Computed values

Q: What does LDA give for GdScSi4 (I-4m2)?
A: The density of states within about 0.2 eV of the Fermi level is 0.446 states/eV per atom, the spin polarisation near the Fermi level is -21.00 % and the largest spin moment on one atom is 6.837 μB.

Task: estimate the PBEsol result for Ru2PtCuAl2 (P-4m2, no. 115).
Answer: density of states within about 0.2 eV of the Fermi level 1.145 states/eV per atom, spin polarisation near the Fermi level -20.91 % and largest spin moment on one atom 0.517 μB

Task: estimate the PBE+D3(BJ) result for NbMo2S3Se3 (P3m1, no. 156) (+2.25% biaxial strain in the (0001) plane, other dimensions held).
Answer: density of states within about 0.2 eV of the Fermi level 0.299 states/eV per atom

Q: What does rev-vdW-DF2 give for IrTe2 (P-3m1, no. 164) (+1.5% biaxial strain in the (11-20) plane)?
A: The density of states within about 0.2 eV of the Fermi level is 0.661 states/eV per atom, the mean Fermi velocity is 4.835 10⁵ m/s, the energy relative to the unstrained cell is 2.721 meV/atom and the mean in-plane stress, positive in tension is 1.114 GPa.

Q: What does r2SCAN give for AlCu (P-1, no. 2) (+2% uniaxial strain along [001], other dimensions held)?
A: The density of states within about 0.2 eV of the Fermi level is 0.207 states/eV per atom, the energy relative to the unstrained cell is 3.989 meV/atom and the uniaxial stress, positive in tension is 4.626 GPa.

Q: What does PBE give for ZnIn5 (R32, no. 155)?
A: The density of states within about 0.2 eV of the Fermi level is 0.455 states/eV per atom.

Q: What does r2SCAN give for MoNbCo6 (P4/mmm, no. 123)?
A: The density of states within about 0.2 eV of the Fermi level is 0.889 states/eV per atom.

Q: What does PBEsol give for MgMn (Pm-3m) (remark: not the ground state)?
A: The density of states within about 0.2 eV of the Fermi level is 0.809 states/eV per atom, the mean Fermi velocity is 3.777 10⁵ m/s, the spin polarisation near the Fermi level is -43.67 % and the largest spin moment on one atom is 3.436 μB.

Q: What does WC give for Ti (P6/mmm, no. 191) (-0.5% uniaxial strain along [11-20])?
A: The density of states within about 0.2 eV of the Fermi level is 0.992 states/eV per atom and the mean Fermi velocity is 2.227 10⁵ m/s.

Task: estimate the PBEsol result for WMnP2Br2 (P-6m2, no. 187) (on the lattice of WMoP2Br2).
Answer: density of states within about 0.2 eV of the Fermi level 0.860 states/eV per atom, spin polarisation near the Fermi level -2.97 % and largest spin moment on one atom 3.937 μB

Task: estimate the LDA result for NbWS2Se2 (P-6m2) (+3% uniaxial strain along [0001]).
Answer: density of states within about 0.2 eV of the Fermi level 0.489 states/eV per atom

Task: estimate the PBEsol result for In3GaSbBi3 (Pmm2, no. 25) (+0.5% uniaxial strain along [100]) (remark: doubtful).
Answer: density of states within about 0.2 eV of the Fermi level 0.308 states/eV per atom